First-principles data

| formula | symmetry | theory | average electron effective mass [m₀] |
|---|---|---|---|
| rubidium lithium aluminum hydride (Rb2LiAlH6) | P-3m1, #164 | r2SCAN | 0.45 |
| rubidium strontium cadmium sulfide (Rb2SrCd2S4) | C2/m, #12 | TM | 0.28 |